First-principles data

According to DFT-PBE, V_C⁰ in tantalum carbide (I4/mmm, no. 139) (in-plane strain: -1.6% biaxial, plane: (001), cell size: 32 atoms, μ_C at the C-rich limit) has a formation energy of 0.46 eV.

At the DFT-PBE level, V_Si⁰ in WSiC₂ (P6₃mc, no. 186) (32-atom supercell, elemental reference states) (remark: doubtful: it includes the strain energy of another functional's geometry) shows a formation energy of 3.65 eV.

At the rev-vdW-DF2 level, V_W⁰ (next to 3 S and 3 Se) in ordered WS₀.₅Se₀.₅Te (P3m1, no. 156) (24-atom supercell, elemental reference states) shows a formation energy of 4.68 eV.

According to DFT (LDA), V_Se⁰ in HfSSe (P3̄m1, no. 164) (24-atom supercell, elemental reference states) (remark: doubtful: it includes the strain energy of another functional's geometry) has a formation energy of 3.70 eV.

According to SevenNet-0 (machine-learned potential), V_C⁰ in diamond (carbon) (54-atom supercell, elemental reference states) has a formation energy of 5.39 eV. Experiment gives C (graphite, P63/mmc) a vacancy formation energy of 7 eV.

At the SevenNet-0 (machine-learned potential) level, V_Hf⁰ in hafnium nitride (P6₃/mmc, no. 194) (36-site supercell, μ_Hf at the Hf-rich limit) shows a formation energy of 3.22 eV.

According to rev-vdW-DF2, Se_Mo⁰ (next to 3 S and 3 Te) in ordered MoSSe₀.₅Te₀.₅ (P3m1, no. 156) (24-atom supercell, elemental reference states) has a formation energy of 4.27 eV.

According to r2SCAN+rVV10, a neutral O vacancy in TiO2-II (Pbcn) (24-atom cell, O-rich) (remark: doubtful: it includes the strain energy of another functional's geometry) has a formation energy of 6.07 eV.

At the PBE+D3 level, As_Zn⁰ in KZnAs (P6₃/mmc, no. 194) (24-atom supercell, elemental reference states) (remark: doubtful: it includes the strain energy of another functional's geometry) shows a formation energy of 1.36 eV.

At the PET-OMAD-S (machine-learned potential) level, V_P⁰ (site 2 of 4) in ordered In₀.₆Al₀.₄P₀.₈As₀.₂ (Cm, no. 8) (30-atom supercell, elemental reference states) shows a formation energy of 2.38 eV.

At the DFT (LDA) level, V_In⁰ in ordered In₀.₂₅Al₀.₇₅As (Amm2, no. 38) (32-atom supercell, elemental reference states) (remark: doubtful: it includes the strain energy of another functional's geometry) shows a formation energy of 3.80 eV.

According to PET-OMAD-S (machine-learned potential), V_Se⁰ (site 2 of 3) in ordered SnSSe₀.₇₅Te₀.₂₅ (P3m1, no. 156) (36-atom supercell, elemental reference states) (remark: doubtful: it includes the strain energy of another functional's geometry) has a formation energy of 1.16 eV.

At the MACE-MPA-0 (machine-learned potential) level, V_Se⁰ (next to 2 Bi and 4 Sb) in a sheet of BiSb₃Se₂Te₄ (20-atom supercell, elemental reference states) shows a formation energy of 1.38 eV.

At the PW91 level, Ge_Si⁰ in Ge₆Si (C2/m, no. 12) (56-site supercell, μ_Si at the Si-rich limit) (remark: doubtful: it includes the strain energy of another functional's geometry) shows a formation energy of -0.11 eV.

At the PET-MAD-S 1.6 (machine-learned potential) level, V_Ga⁰ (site 1 of 3) in ordered Ga₀.₅Al₀.₅Sb (Cm, no. 8) (36-atom supercell, elemental reference states) shows a formation energy of 2.62 eV.

At the rVV10 level, V_Sn⁰ in alpha-tin monoselenide (Pnma, no. 62) (32-site supercell, μ_Se at the Se-rich limit) (remark: doubtful: the cells may differ in a second way, such as a distortion that only some of them made, so their differences needn't come from the stated change) shows a formation energy of 0.61 eV.

According to PET-OMat-S (machine-learned potential), Mo_Fe⁰ (10-fold site) in Mo₃Fe₃Al₂C₂ (P4̄m2, no. 115) (30-atom supercell, elemental reference states) has a formation energy of 0.47 eV.

According to DFT-PBE, V_Co⁰ in CoAl₅ (P2/m, no. 10) (biaxially strained by +2% in the (001) plane ({111} in cubic notation), cell of 24 atoms, cobalt-rich conditions) has a formation energy of 1.53 eV.

At the DFT-PBE level, Nb_Mo⁰ in Nb₂MoN₃ (P6̄m2, no. 187) (24-atom supercell, elemental reference states) (remark: doubtful: it includes the strain energy of another functional's geometry) shows a formation energy of -2.01 eV.

According to SevenNet-l3i5 (machine-learned potential), V_Ga⁰ in ordered Ga₀.₅Al₁.₅O₃ (R3, no. 146) (40-atom supercell, elemental reference states) has a formation energy of 8.33 eV.

At the MACE-MPA-0+D3(BJ) (machine-learned potential) level, a neutral S vacancy (site 4 of 4) in HfTiS4 (Pc) (24-atom cell, from the pure elements) shows a formation energy of 2.21 eV.

At the DFT (r2SCAN) level, Geᵢ⁰ in GeSi₁₁ (P3m1, no. 156) (36-site supercell, μ_Si at the Si-rich limit) (remark: doubtful: it includes the strain energy of another functional's geometry) shows a formation energy of 3.31 eV.

At the DFT-PBE level, Oᵢ⁰ in ordered WSe₀.₂₅Te₁.₇₅ (Cm, no. 8) (24-atom supercell, elemental reference states) (remark: doubtful: it includes the strain energy of another functional's geometry) shows a formation energy of -0.96 eV.

According to PBE+D3(BJ), V_S⁰ (site 4 of 4) in PtSSe (P3m1, no. 156) (36-atom supercell, elemental reference states) has a formation energy of 2.08 eV.